| Crystal | Case | Theory | Remark | Mean ICOHP of the intact Al–Ni back bonds before modification, for surface Al bonded to 1 I of the added atoms [eV] | Post-modification mean ICOHP of surviving back bonds to Ni at surface Al bonded to 1 added I [eV] |
|---|---|---|---|---|---|
| I-covered NiAl(110) at a coverage of 8.7 I atoms/nm², starting from the clean surface | surface area of 0.92 nm² per cell | r²SCAN+rVV10 | a rebuilt layer, which a real surface needn't reach; from a provisional projection | -1.42 | -1.41 |